Computed values

Compound  Space group  measured  Theory  Remark  Energy of formation [eV/atom]
Ti5Fe4Ir  P4/mmm, #123  -  SevenNet-0 (machine-learned potential)  -  -0.55
ZnInAlSeTe3  P1, #1  -  MACE-MPA-0 (machine-learned potential)  -  -0.52
Cu2HgSiSeS2Te  Cm, #8  -  GGA-PBEsol  -  -0.29
ScSb2O4Cl  P4/mmm, #123  -  LAK  -  -2.25
C3H5NO2  P-1, #2  -  HSE06+D3(BJ)  doubtful: it includes the strain energy of another functional's geometry  -0.51
praseodymium oxytelluride (Pr2O2Te)  P-3m1, #164  -  MS-B86bl  -  -2.88
BaLuCuS2Se  Cmcm, #63  -  GGA-PBEsol  -  -1.67
Ni2Pd4Cu3Al3  P3m1, #156  -  revTPSS  doubtful: it includes the strain energy of another functional's geometry  -0.42
Cr2Ru3Rh3Hg4  Pmmm, #47  -  SCAN+rVV10  doubtful: it includes the strain energy of another functional's geometry  0.27
B3N  Cmmm, #65  -  r2SCAN+rVV10  -  0.53
CeZrSbO6  P312, #149  -  HSE  doubtful: it includes the strain energy of another functional's geometry  -2.90
MgGaSbS  R3m, #160  -  r²SCAN  -  -0.82
C7H7NO3Se  P-1, #2  -  r2SCAN+rVV10  -  -0.11
La3Pd4Cu4  Immm, #71  -  HSE  -  -0.62
Cu2TiO4  Fd-3m, #227  -  r²SCAN  -  -1.73
As2SSe2  C2/m, #12  -  HSE06+D3(BJ)  doubtful: it includes the strain energy of another functional's geometry  -0.12
Pd7Ge4  Imm2, #44  -  r²SCAN  -  -0.45
Zr5NbSi4  P4/m, #83  -  mBEEF  doubtful: it includes the strain energy of another functional's geometry  -0.85
CrWMn2Rh12  I4/mmm, #139  -  PET-OMat-S (machine-learned potential)  -  -0.17
La2Ru3CoZn4  P-4m2, #115  -  PET-OMat-S (machine-learned potential)  -  -0.03
LaPb2  Cmmm, #65  LaPb2 (phase not stated): formation enthalpy -180.8 kJ/mol (direct isoperibol calorimetry)  SevenNet-l3i5 (machine-learned potential)  doubtful: it relaxed to a cell whose proportions differ from the given one's by over 8%  -0.54
CaPt2As  I-42d  -  GGA-PBEsol  -  -0.48
C5H5FIN  P21/m  -  r2SCAN+D3(BJ)  -  -0.29
FeCdSn5  Ama2, #40  -  SCAN  doubtful: it includes the strain energy of another functional's geometry  0.21